First-principles data

1. MgO₆Si₂Sn (No. 15): DFT-r2SCAN average of the 4 shortest interatomic distances from the Mg site 1.951 angstrom